DFT results

compound; case; method; remark; result
β-Si₃N₄(0001) surface with 6.0 NH₂ and 6.0 NH groups per nm²; "C atom (bonded to 3 H and Al; one of 2 alike) of intact adsorbed AlMe2(OiPr), at a coverage of 0.67/nm²"; PBEsol ΔSCF on r2SCAN+rVV10 geometries; its lab check passed, but had no case like this; C 1s XPS peak position on a binding-energy scale zeroed at the adsorbate-free surface's vacuum level and calibrated with one measured line 287.29 eV
hydroxylated monoclinic HfO2(-111), with 2.3 terminal OH and 2.3 bridging OH per nm²; C atom (bonded to 2 H, C and Si) of intact adsorbed Si(nPr)(OMe)3, coverage 0.76 per nm²; HSE06 ΔSCF on r2SCAN+rVV10 geometries; its lab check passed, but had no case like this; C 1s XPS peak position on a binding-energy scale zeroed at the adsorbate-free surface's vacuum level and calibrated with one measured line 288.94 eV
Si(100)-(2×1) slab with one OH at the same end of every dimer in a row and one H at the opposite end; "C atom (in C4H8O; bonded to H, O and C, and to Si of the surface) of reacted butanal (inserted into a surface Si-Si bond), at a coverage of 0.85/nm²"; PBEsol ΔSCF on r2SCAN+rVV10 geometries; other products may be lower; C 1s XPS peak position on a binding-energy scale zeroed at the adsorbate-free surface's vacuum level and calibrated with one measured line 290.02 eV
α-cristobalite SiO2(101) with 2.4 OSiMe3 and 2.4 OH per nm²; "C atom (in C5H10O2; bonded to 2 O and C, and to C of the surface) of reacted tBuCOOH (turned into C6H13O2 (with CH3 from the slab, on Si)), coverage 0.61 per nm²"; r2SCAN ΔSCF on r2SCAN+rVV10 geometries; "its lab check passed, but had no case like this; one of several forms of this termination; other products may be lower"; C 1s XPS peak position on a binding-energy scale zeroed at the adsorbate-free surface's vacuum level and calibrated with one measured line 292.99 eV
bare AlN (101̄0) substrate; "C atom (bonded to H and 2 C, and to Al of the surface; one of 2 alike) of intact adsorbed RuCp2, at a coverage of 1.08/nm²"; HSE06 ΔSCF on r2SCAN+rVV10 geometries; "its lab check passed, but had no case like this; partly dissociated, with a bond stretched by over 18%"; C 1s XPS peak position on a binding-energy scale zeroed at the adsorbate-free surface's vacuum level and calibrated with one measured line 289.47 eV
gaseous bis(pentamethylcyclopentadienyl)strontium (Sr(C5Me5)2); "C atom (bonded to 3 H and C; one of 10 alike), isolated molecule"; RPBE ΔSCF on r2SCAN+rVV10 geometries; its lab check passed, but lacked some of these elements; "EB(C 1s) (E_vac = 0, calibrated to one experimental line) 290.10 eV; ΔBE(C 1s) vs. gas-phase CH₄ (reference C bonded to 4 H) -0.74 eV"
pristine iridium (111) substrate; "C atom (bonded to 2 H, O and C; one of 4 alike) of intact adsorbed Si(OEt)4, at a coverage of 0.98/nm²"; RPBE ΔSCF on r2SCAN+rVV10 geometries; its lab check passed, but had no case like this; C 1s core-electron binding energy (CEBE) from EF on a scale anchored to one measured line 286.06 eV
bare NiSi(010), in the setting Pnma, whose b is the shortest axis; "C atom (in C2H5; bonded to 2 H and C, and to Si of the surface) of reacted ZnEt2 (split into C2H5Zn (on Ni and Si) and C2H5 (on Si)), coverage 0.44 per nm²"; PBEsol ΔSCF on r2SCAN+rVV10 geometries; "its lab check passed, but had no case like this; the thin slab distorts; the surface is metastable, as it has a lower form; other products may be lower"; C 1s core-electron binding energy (CEBE) from EF on a scale anchored to one measured line 283.75 eV
gaseous isopropanol (iPrOH); "C atom (bonded to 3 H and C; one of 2 alike), isolated molecule"; r2SCAN ΔSCF on r2SCAN+rVV10 geometries; -; "EB(C 1s) (E_vac = 0, calibrated to one experimental line) 290.56 eV; ΔBE(C 1s) vs. gas-phase CH₄ (reference C bonded to 4 H) -0.28 eV; C 1s BE shift, initial-state part (reference: C bonded to 4 H in gas-phase CH₄) 0.18 eV; C 1s final-state shift (screening part only) vs. C bonded to 4 H in CH₄(g) -0.46 eV"
bare RuAl (110) substrate; "C atom (in CH3; bonded to 3 H, and to Al and 2 Ru of the surface) of reacted GaMe3 (split into CH3Ga (on Ru), CH3 (on Ru) and CH3 (on Al and Ru)), at a coverage of 1.00/nm²"; r2SCAN ΔSCF on r2SCAN+rVV10 geometries; "its lab check passed, but had no case like this; other products may be lower"; C 1s core-electron binding energy (CEBE) from EF on a scale anchored to one measured line 284.18 eV
bare Cu(111); C atom (bonded to 3 H and Ga) of intact adsorbed GaMe, coverage 1.14 per nm²; RPBE ΔSCF on r2SCAN+rVV10 geometries; "its lab check passed, but had no case like this; the hole is probably overscreened in this small cell"; C 1s core-electron binding energy (CEBE) from EF on a scale anchored to one measured line 283.96 eV
gaseous 2-dimethylaminoethanol (Hdmae); C atom (bonded to 2 H, O and C), single molecule in vacuum; r2SCAN ΔSCF on r2SCAN+rVV10 geometries; -; "EB(C 1s) (E_vac = 0, calibrated to one experimental line) 291.95 eV; ΔBE(C 1s) vs. gas-phase CH₄ (reference C bonded to 4 H) 1.11 eV; C 1s BE shift, initial-state part (reference: C bonded to 4 H in gas-phase CH₄) 1.71 eV; C 1s final-state shift (screening part only) vs. C bonded to 4 H in CH₄(g) -0.60 eV"
pristine rhodium (111) substrate; "C atom (in CHO2; bonded to 2 O, and to Rh of the surface) of reacted HCOOH (split into CHO2 (on Rh) and H (on Rh)), at a coverage of 1.01/nm²"; PBEsol ΔSCF on r2SCAN+rVV10 geometries; other products may be lower; C 1s core-electron binding energy (CEBE) from EF on a scale anchored to one measured line 286.87 eV
hydroxylated monoclinic ZrO2(-111), with 4.5 bridging OH per nm²; C atom (bonded to 2 C and O) of intact adsorbed acetylacetone (enol), coverage 0.75 per nm²; HSE06 ΔSCF on r2SCAN+rVV10 geometries; "its lab check passed, but had no case like this; at best metastable, as a reacted form is lower; a bond of the surface opens"; C 1s XPS peak position on a binding-energy scale zeroed at the adsorbate-free surface's vacuum level and calibrated with one measured line 291.68 eV
clean wurtzite ZnO(101̄0); "C atom (in C2H6N; bonded to 3 H and N; C-N 1.45 Å) of the adsorbed product of the step Hf(NMe2)4 → Hf(NMe2)3* + NMe2*, at a coverage of 0.75/nm²"; r2SCAN ΔSCF on r2SCAN+rVV10 geometries; "its lab check passed, but had no case like this; the product may have lower forms"; C 1s XPS peak position on a binding-energy scale zeroed at the adsorbate-free surface's vacuum level and calibrated with one measured line 289.87 eV
pristine ruthenium (0001) substrate; "C atom (bonded to 3 H and C; one of 4 alike) of intact adsorbed Hf(NEtMe)4, at a coverage of 0.63/nm²"; RPBE ΔSCF on r2SCAN+rVV10 geometries; its lab check passed, but had no case like this; C 1s core-electron binding energy (CEBE) from EF on a scale anchored to one measured line 284.70 eV
gaseous 2,4-dimethyl-1,3-pentadiene (Hdmpd); "C atom (bonded to 3 C; the lower in binding energy of 2 such), single molecule in vacuum"; RPBE ΔSCF on r2SCAN+rVV10 geometries; -; "EB(C 1s) (E_vac = 0, calibrated to one experimental line) 290.13 eV; ΔBE(C 1s) vs. gas-phase CH₄ (reference C bonded to 4 H) -0.71 eV"
gaseous N,N'-dimethyl-2,4-pentanediimine (enamine) (Hnacnac); "C atom (bonded to 3 H and C; C-C 1.51 Å), single molecule in vacuum"; PBEsol ΔSCF on r2SCAN+rVV10 geometries; -; "EB(C 1s) (E_vac = 0, calibrated to one experimental line) 290.26 eV; ΔBE(C 1s) vs. gas-phase CH₄ (reference C bonded to 4 H) -0.58 eV"
gaseous bis(trimethylsilyl)selenium (Se(SiMe3)2); "C atom (bonded to 3 H and Si; one of 6 alike), isolated molecule"; RPBE ΔSCF on r2SCAN+rVV10 geometries; its lab check passed, but lacked some of these elements; "EB(C 1s) (E_vac = 0, calibrated to one experimental line) 289.69 eV; ΔBE(C 1s) vs. gas-phase CH₄ (reference C bonded to 4 H) -1.15 eV"
gaseous tris(trimethylsilyl)antimony (Sb(SiMe3)3); "C atom (bonded to 3 H and Si; one of 9 alike), single molecule in vacuum"; PBEsol ΔSCF on r2SCAN+rVV10 geometries; its lab check passed, but lacked some of these elements; "EB(C 1s) (E_vac = 0, calibrated to one experimental line) 289.59 eV; ΔBE(C 1s) vs. gas-phase CH₄ (reference C bonded to 4 H) -1.25 eV"
bare Mo(110); "C atom (in C6H13S; bonded to 2 H, C and S) of reacted HexSH (split into C6H13S (on Mo) and H (on Mo)), coverage 0.89 per nm²"; PBEsol ΔSCF on r2SCAN+rVV10 geometries; "its lab check passed, but had no case like this; other products may be lower"; C 1s core-electron binding energy (CEBE) from EF on a scale anchored to one measured line 284.97 eV
pristine tungsten (110) substrate; "C atom (bonded to 3 H and C; one of 2 alike) of intact adsorbed 3-hexyne, at a coverage of 0.88/nm²"; RPBE ΔSCF on r2SCAN+rVV10 geometries; its lab check passed, but had no case like this; C 1s core-electron binding energy (CEBE) from EF on a scale anchored to one measured line 284.83 eV
gaseous tetramethylethylenediamine (tmeda); "C atom (bonded to 2 H, N and C; one of 2 alike), isolated molecule"; HSE06 ΔSCF on r2SCAN+rVV10 geometries; -; "EB(C 1s) (E_vac = 0, calibrated to one experimental line) 291.01 eV; ΔBE(C 1s) vs. gas-phase CH₄ (reference C bonded to 4 H) 0.17 eV"
gaseous tris(tert-butyl)aluminium (Al(tBu)3); "C atom (bonded to 3 H and C; one of 9 alike), single molecule in vacuum"; PBEsol ΔSCF on r2SCAN+rVV10 geometries; its lab check passed, but lacked some of these elements; "EB(C 1s) (E_vac = 0, calibrated to one experimental line) 290.07 eV; ΔBE(C 1s) vs. gas-phase CH₄ (reference C bonded to 4 H) -0.77 eV"